First-principles data

r2SCAN predicts that Sc4AlGaN6 [Cm] (remark: doubtful: it includes the strain energy of another functional's geometry) has a mixing energy relative to Sc5GaN6 and Al5GaN6 in the C2/m structure of 48.29 meV atom⁻¹.